[ωB97X-D3(BJ)] gas-phase ligand exchange MoH2Cp2 + Al(CH3)2Cl → MoHCp2Cl + AlH(CH3)2: Al-H distance (new bond in the second product) = 1.59 Å, Al-H Mayer bond order (new bond in the second product) = 0.94, Hirshfeld charge on the Al in the second product = 0.55 e
[ωB97X-D3(BJ)] gaseous AlH2(vinyl), name: dihydrido(vinyl)aluminium: Al-H distance (center to ligand) = 1.585 Å, Al-C distance (center to ligand) = 1.937 Å, smallest C-Al-H angle = 117 degrees, largest C-Al-H angle = 122 degrees, H-Al-H angle = 121 degrees
[ωB97X-D3(BJ)] gaseous AlH2(NHtBu)⁻, doublet, anion of: (tert-butylamido)dihydridoaluminium (remark: the ion is at best metastable): Al-H distance (center to ligand) = 1.634 Å, Al-N distance = 1.864 Å, H-Al-H angle = 113 degrees, smallest H-Al-N angle = 105 degrees, largest H-Al-N angle = 112 degrees
[ωB97X-D3(BJ)] gaseous AlH2I⁻, doublet, anion of: dihydridoiodoaluminium: Al-H distance (center to ligand) = 1.623 Å, Al-I distance = 2.634 Å, H-Al-H angle = 113 degrees, H-Al-I angle = 106 degrees
[ωB97X-D3(BJ)] gaseous AlH(OMe)⁺, singlet, cation of: hydrido(methoxo)aluminium: Al-H distance (center to ligand) = 1.540 Å, Al-O distance = 1.591 Å, H-Al-O angle = 180 degrees
[PBE0-D3(BJ)] gaseous AlH2(NCO): Al-H distance (centre to ligand) = 1.574 Å, Al-N distance (centre to ligand) = 1.769 Å, intrinsic atomic orbital charge on the central Al = 0.96 e, Bader charge on the central Al = 2.31 e
[ωB97X-D3(BJ)] gaseous AlH2(NEtMe)⁺, doublet, cation of: (ethylmethylamido)dihydridoaluminium: Al-H distance (center to ligand) = 1.562 Å, Al-N distance = 1.934 Å, H-Al-H angle = 137 degrees, H-Al-N angle = 111 degrees
[ωB97X-D3(BJ)] product complex of the gas-phase ligand exchange SiH3N(CH3)2 + Al(C2H5)3 → SiH2(CH2CH3)(N(CH3)2) + AlH(C2H5)2, singlet state: Al-H distance (bond that the reaction forms) = 1.61 Å, Al-H Mayer bond order (bond that the reaction forms) = 0.97
[PBE0-D3(BJ)] gaseous AlH2(NHtBu): Al-H distance (centre to ligand) = 1.584 Å, Al-N distance (centre to ligand) = 1.770 Å, intrinsic atomic orbital charge on the central Al = 0.80 e, Bader charge on the central Al = 2.28 e
[ωB97X-D3(BJ)] the gas-phase ligand exchange AlF3 + AlH(CH3)2 → AlHF2 + Al(CH3)2F: Al-H distance (new bond in the first product) = 1.56 Å, Al-H Mayer bond order (new bond in the first product) = 0.97, Hirshfeld charge on the Al in the first product = 0.72 e, Al-F distance (new bond in the second product) = 1.67 Å, Al-F Mayer bond order (new bond in the second product) = 1.06, Hirshfeld charge on the Al in the second product = 0.65 e
[ωB97X-D3(BJ)] transition structure for formation of SiHCl₃ and AlHCl₂ via gas-phase ligand exchange of SiH₂Cl₂ with AlCl₃, along the singlet reaction coordinate: Al-H distance (forming bond) = 1.60 Å, Al-H Mayer bond order (forming bond) = 0.65
[ωB97X-D3(BJ)] gaseous AlHI2⁻, doublet, anion of: hydridodiiodoaluminium: Al-H distance = 1.611 Å, Al-I distance (center to ligand) = 2.595 Å, H-Al-I angle = 107 degrees, I-Al-I angle = 107 degrees